Computed values

Crystal & Symmetry & Case & Functional & Remark & Result \\
\hline
In₂SiS (112̄0) surface & R3m & 6.4 Å film & LDA & - & calculated band gap 0.3 eV \\
ordered Si₀.₇₅Ge₀.₂₅O₂ & P3m1 & - & HSE06@PBE & - & calculated band gap 6.3 eV \\
rock-salt TaC & Fm-3m & neutral H interstitial, 32-atom cell & PBE & - & N(E) within ~0.4 eV of E_F 0.293 states/eV per atom \\
InSb (indium antimonide) & - & (110)-cut slab, about 9 Å thick, with As for the outermost Sb & SCAN & - & ionization energy 4.9 eV \\
Nb₂Hf₃C₅ & C2/m & neutral C vacancy defect (site 2 of 3), 30-atom cell, from the pure elements & PBEsol & doubtful: it relaxed to a cell whose proportions differ from the given one's by over 8% & formation energy 1.0 eV \\
D022 vanadium trialuminide (100) surface & - & 9.4 Å film & PBE & - & N(E) within ~0.2 eV of E_F 0.643 states/eV per atom \\
CuCaP & P6₃/mmc & Hg incorporated on the Cu sublattice, 1 in 8 & r2SCAN+SOC & - & N(E) within ~0.4 eV of E_F 0.268 states/eV per atom \\
SnGe₂SeTe₂ (010) surface & P3m1 & 4.2 Å film & vdW-DF & - & calculated band gap 0.9 eV \\